Calculated properties

Within DD-RSH-CAM, boron incorporated on the oxygen sublattice in B-Ta2O5 in #15 (Wyckoff position 8f, coordinated by 2 Ta at 1.92 Å on average) (remark: a charge may not be stable) is found to have a (1-/2-) level relative to the valence band maximum of 4.89 eV, a (1-/2-) level's depth below the conduction band minimum of 0.75 eV, a (2-/3-) level relative to the valence band maximum of 5.37 eV and a (2-/3-) level's depth below the conduction band minimum of 0.27 eV. Within DD-r2SCAN, a pair made of germanium incorporated on the gallium sublattice and a gallium vacancy in wurtzite GaN (total spin moment of 2 μB in the 0 charge state and 1 μB in the -1 charge state) is found to have a (0/1-) level relative to the valence band maximum of 1.76 eV and a (0/1-) level's depth below the conduction band minimum of 1.93 eV.